LC-ωPBE predicts that a near-interface Si DB (back bonds to 2 Si + 1 O) in HfO2/SiO2/Si(001) model 2 (0.5 Å into the Si from interface 1, the upper (001) face of Si against SiO2, total charge 0, reaction: Si• + HCl → Si-Cl + H) (remark: one path at one site in one model; not checked against measurements) has a forward activation energy of 0.80 eV, an energy of the transition state relative to the final state of 0.80 eV and a ΔE_rxn of 0.00 eV.

HSE06 predicts that an O vacancy near the interface of SiO2 on 4H-SiC(11-20) (0.0 Å into the amorphous SiO2 from interface 1, total charge +1, reaction: Si-H-Si → Si-Si + H on a nearby anion) (remark: one path at one site in one model; not checked against measurements) has a forward activation energy of 1.76 eV, an energy of the transition state relative to the final state of 1.83 eV and a ΔE_rxn of -0.07 eV.

HISS gives an O vacancy near the amorphous SiO2/β-Ga2O3(-201) interface (6.1 Å into the β-Ga2O3 from interface 1, total charge 0, reaction: the O vacancy + H2 → 2 H on its cations) (remark: one path at one site in one model; the H2 is bound to the site; not checked against measurements) a forward activation energy of 0.06 eV, an energy of the transition state relative to the final state of 2.04 eV and a ΔE_rxn of -1.98 eV.

r²SCAN+rVV10 predicts that a Si dangling bond (backed by two Si and one Ge, a model of the Pb1 centre) near the interface of SiO2 on Si0.5Ge0.5(001) with the in-plane lattice parameter of the Si0.5Ge0.5 fixed to that of Si (1.0 Å into the Si0.5Ge0.5 from interface 1, total charge 0, reaction: Si• + HCl → Si-Cl + H) (remark: one path at one site in one model; a route with other bond changes is lower; not checked against measurements) has a forward activation energy of 1.59 eV and an energy of the transition state relative to the final state of 0.28 eV.

r²SCAN+rVV10 predicts that V_O near the SiO2/Si(001) interface, model 3 (0.9 Å into the Si from interface 1, total charge 0, reaction: among the atoms of Si-Si + NH3, a step that breaks N-H and forms Si-H) (remark: one path at one site in one model; a more direct path may be much lower; not checked against measurements) has a forward activation energy of 0.46 eV and an energy of the transition state relative to the final state of 0.82 eV.

HISS predicts that an O vacancy near the interface of amorphous SiO2 on single-layer MoS2 (3.2 Å into the amorphous SiO2 from interface 1, total charge 0, reaction: Si-Si + H2O → Si-OH + H-Si) (remark: one path at one site in one model; an end point may not be fully relaxed; may include a change elsewhere in the stack; the reactants have a lower arrangement; not checked against measurements) has a forward activation energy of 1.21 eV and a ΔE_rxn of -1.43 eV.

r²SCAN+rVV10 predicts that an interface-adjacent O vacancy for o-Hf0.5Zr0.5O2(100) on a-Al2O3 (1.3 Å into the amorphous Al2O3 from interface 1, total charge 0, reaction: the O vacancy + H2 → 2 H on its cations) (remark: one path at one site in one model; the H2 is bound to the site; the reactants have a lower arrangement; not checked against measurements) has a forward activation energy of 0.11 eV and a ΔE_rxn of -2.05 eV.

HSE06 predicts that an N vacancy near the interface of HfO2 on GaN(0001) (1.5 Å into the GaN from interface 1, the Ga face, (0001), of GaN against HfO2, total charge +2, reaction: H in the N vacancy → the vacancy + H on a nearby anion) (remark: one path at one site in one model; an end point may not be fully relaxed; the path dips below its start; the reactants have a lower arrangement; not checked against measurements) has a forward activation energy of 1.92 eV.

r2SCAN gives an O vacancy near the SiO2/GaN interface, polar faces of GaN (1.1 Å into the amorphous SiO2 from interface 2, the N face, (000-1), of GaN against SiO2, total charge 0, reaction: Si-Si + H2 → Si-H + H-Si) (remark: one path at one site in one model; not checked against measurements) a forward activation energy of 2.45 eV, an energy of the transition state relative to the final state of 1.79 eV and a ΔE_rxn of 0.66 eV.

RPBE gives a Si dangling bond (backed by two N and one O) near the interface of Si4O5N2 on Si(001) (1.9 Å into the amorphous Si4O5N2 from interface 1, total charge 0, reaction: Si-H + H2S → Si-SH + H2) (remark: one path at one site in one model; an end point may not be fully relaxed; not checked against measurements) a forward activation energy of 2.16 eV.

HISS gives a Ga dangling bond back-bonded to three N atoms near the Al2SiO5/GaN(0001) interface (0.9 Å into the GaN from interface 1, the Ga face, (0001), of GaN against Al2SiO5, total charge 0, reaction: Ga-H + H′2 → Ga-H′ + HH′) (remark: one path at one site in one model; not checked against measurements) a forward activation energy of 1.06 eV, an energy of the transition state relative to the final state of 0.80 eV and a ΔE_rxn of 0.26 eV.

HSE06 predicts that a near-interface Ge dangling bond with three Ge back-bonds at GeO2/Ge(001) (1.5 Å into the Ge from interface 2, total charge 0, reaction: Ge• + H2O → Ge-OH + H) (remark: one path at one site in one model; more than one step, with one saddle converged; not checked against measurements) has a forward activation energy of 1.70 eV.

RPBE predicts that a Si dangling bond (Si₂Ge back-bonds) near the interface of HfO2/SiO2 with Si0.5Ge0.5(001) strained to the Si lattice (0.5 Å into the Si0.5Ge0.5 from interface 1, the upper (001) face of Si0.5Ge0.5 against SiO2, total charge 0, reaction: Si-H → bare Si + H in a nearby bond) (remark: one path at one site in one model; the same calculation in HSE06 missed its lab check) has a forward activation energy of 2.29 eV.

r2SCAN predicts that a regular Si-O bond in the interfacial region of orthorhombic Hf0.5Zr0.5O2(100) on amorphous SiO2 (0.6 Å into the amorphous SiO2 from interface 1, total charge 0, reaction: among the atoms of Si-O + NH3, a step that breaks Hf-O, Hf-O and N-H and forms Hf-O and O-H) (remark: one path at one site in one model; a more direct path may be much lower; not checked against measurements) has a forward activation energy of 2.72 eV and an energy of the transition state relative to the final state of 0.24 eV.

RPBE predicts that the arsenic dangling bond with two Ga back-bond neighbors near the interface between Al2O3 and As-terminated GaAs(001) (0.7 Å into the GaAs from interface 1, the upper As-terminated (001) face of GaAs against Al2O3, total charge 0, reaction: among the atoms of As• + NH3, a step that breaks As-As, Al-N and N-H and forms As-N, As-H and Al-N) (remark: one path at one site in one model; a more direct path may be much lower; not checked against measurements) has a forward activation energy of 2.32 eV and an energy of the transition state relative to the final state of 1.60 eV.

LC-ωPBE gives C dangling bond back-bonded to three C atoms near the SiO2/diamond(111) interface (0.7 Å into the diamond from interface 1, total charge 0, reaction: C• + H2 → C-H + H) (remark: one path at one site in one model; not checked against measurements) a forward activation energy of 0.62 eV, an energy of the transition state relative to the final state of 0.72 eV and a ΔE_rxn of -0.10 eV.

HISS predicts that an undercoordinated O with one Hf neighbor near the interface of amorphous HfO2 on monolayer MoS2 (1.4 Å into the amorphous HfO2 from interface 1, total charge 0, reaction: O-H + H′2 → O-H′ + HH′) (remark: one path at one site in one model; more than one step, with one saddle converged; not checked against measurements) has a forward activation energy of 1.33 eV and an energy of the transition state relative to the final state of 1.33 eV.

HSE06 predicts that the •Si≡O3 defect near the interface of SiO2 on Si-strained Si0.75Ge0.25(110) (4.3 Å into the amorphous SiO2 from interface 2, total charge 0, reaction: Si-H + NH3 → Si-NH2 + H2) (remark: one path at one site in one model; an end point may not be fully relaxed; may include a change elsewhere in the stack; more than one step, with one saddle converged; the path dips below its start; the reactants have a lower arrangement; not checked against measurements) has a forward activation energy of 0.97 eV.

r²SCAN+rVV10 gives a regular Si-N bond near the interface of Si3N4 on the polar faces of Al0.25Ga0.75N (1.1 Å into the amorphous Si3N4 from interface 2, the N face, (000-1), of Al0.25Ga0.75N against Si3N4, total charge 0, reaction: Si-N + HF → Si-F + H-N) (remark: one path at one site in one model; the bonds that change differ from those named; may include a change elsewhere in the stack; not checked against measurements) a forward activation energy of 3.15 eV, an energy of the transition state relative to the final state of 3.44 eV and a ΔE_rxn of -0.29 eV.

RPBE gives a non-defective Si–O bond near the monoclinic HfO2(001)/amorphous SiO2 interface (0.6 Å into the amorphous SiO2 from interface 1, total charge 0, reaction: Si-O + HF → Si-F + H-O) (remark: one path at one site in one model; the bonds that change differ from those named; an end point may not be fully relaxed; not checked against measurements) a forward activation energy of 1.82 eV.

r2SCAN gives an O vacancy near the interface of amorphous ZrO2 on amorphous Al2O3 (5.2 Å into the amorphous Al2O3 from interface 1, total charge +2, reaction: H in the O vacancy + H on a nearby anion → the vacancy + H2) (remark: one path at one site in one model; not checked against measurements) a forward activation energy of 0.83 eV.

RPBE predicts that a regular Hf-O bond near the interface of an amorphous HfO2 film on monolayer WS2 (2.2 Å into the amorphous HfO2 from interface 1, total charge 0, reaction: Hf-O + HF → Hf-F + H-O) (remark: one path at one site in one model; the start was held apart, and is no minimum; a doubtful saddle; no saddle lies above both ends; not checked against measurements) has a forward activation energy of 0.00 eV.

r2SCAN predicts that an As dangling bond (backed by one As, one Ga and one In) near the interface of Al2O3 on As-terminated In0.5Ga0.5As(001) (1.3 Å into the In0.5Ga0.5As from interface 1, the upper As-terminated (001) face of In0.5Ga0.5As against Al2O3, total charge 0, reaction: As-H → bare As + H on a nearby anion) (remark: one path at one site in one model; not checked against measurements) has a forward activation energy of 1.79 eV.

HSE06+D3(BJ) predicts that the oxygen vacancy near the interface between amorphous Al2O3 and SnO(001) (6.0 Å into the amorphous Al2O3 from interface 1, total charge +1, reaction: H in the O vacancy → the vacancy + H on a nearby anion) (remark: one path at one site in one model; not checked against measurements) has a forward activation energy of 2.62 eV, an energy of the transition state relative to the final state of 0.29 eV and a ΔE_rxn of 2.34 eV.